* monoclinic BaSr5O6 (C2/m, monoclinic): r2SCAN meta-GGA (remark: doubtful) directionally averaged hole effective mass (harmonic mean) 1.172 mₑ
* monoclinic BiLaRbKSe4 (P2/m, monoclinic): DFT (PBEsol) (remark: doubtful) directionally averaged hole effective mass (harmonic mean) 0.809 mₑ
* hexagonal CdRbP (P6_3/mmc, hexagonal): DFT (PBEsol) (remark: doubtful: the gap is so narrow that the bands may be inverted) directionally averaged hole effective mass (harmonic mean) 0.068 mₑ
* orthorhombic Pb2MgS2Se (Immm, orthorhombic): mBEEF directionally averaged hole effective mass (harmonic mean) 0.256 mₑ
* triclinic HfAg2BaSeS3 (P1, triclinic): r2SCAN meta-GGA directionally averaged hole effective mass (harmonic mean) 0.428 mₑ, Voigt–Reuss–Hill shear modulus 12.60 GPa, modulus of elasticity (Hill average) 33.83 GPa, frequency of the highest optical mode at Γ in the computed cell 359.5 cm⁻¹, formation energy referenced to the I222 phases of BaAg2HfSe4 and BaAg2HfS4 2.199 meV/atom, Poisson's ratio ν_H in the Hill approximation 0.343
* K2YBiS4 (P2/m): AM05 (remark: doubtful) directionally averaged hole effective mass (harmonic mean) 0.640 mₑ
* rhombohedral LaNaSSe (R3m, rhombohedral): r2SCAN meta-GGA directionally averaged hole effective mass (harmonic mean) 1.403 mₑ
* monoclinic SrGa2O4 (strontium gallate) (P2_1/m, monoclinic): r2SCAN meta-GGA (remark: doubtful) directionally averaged hole effective mass (harmonic mean) 1.584 mₑ
* monoclinic Ga2Al2GeSb2Te (C2, monoclinic): r²SCAN+D3(BJ) directionally averaged hole effective mass (harmonic mean) 0.244 mₑ, formation energy referenced to the I-42m phases of Ga4GeSb2Te and Al4GeSb2Te 2.110 meV/atom
* SrPbSn2O6 (Imm2): DFT (PBEsol) directionally averaged hole effective mass (harmonic mean) 1.668 mₑ, Voigt–Reuss–Hill shear modulus 65.46 GPa, modulus of elasticity (Hill average) 171.7 GPa, Poisson's ratio ν_H in the Hill approximation 0.312, polycrystalline longitudinal sound velocity 5.547 km s⁻¹
* monoclinic AuNa4I2Cl (P2/m, monoclinic): mTASK (remark: doubtful) directionally averaged hole effective mass (harmonic mean) 1.064 mₑ
* trigonal AlGaBAs3 (P3m1, trigonal): WC (remark: doubtful: the gap is so narrow that the bands may be inverted) directionally averaged hole effective mass (harmonic mean) 0.131 mₑ
* trigonal CdLiRbS2 (P3m1, trigonal): MS1 directionally averaged hole effective mass (harmonic mean) 0.774 mₑ
* Al2Ga3N3O3 (Pmm2): r²SCAN+D3(BJ) (remark: doubtful) directionally averaged hole effective mass (harmonic mean) 2.309 mₑ
* orthorhombic Sn4SrSe2S3 (Immm, orthorhombic): vdW-DF2 directionally averaged hole effective mass (harmonic mean) 0.162 mₑ
* rhombohedral Sr2NF (strontium nitride fluoride) (R-3m, rhombohedral): DFT-LDA (remark: doubtful) directionally averaged hole effective mass (harmonic mean) 2.403 mₑ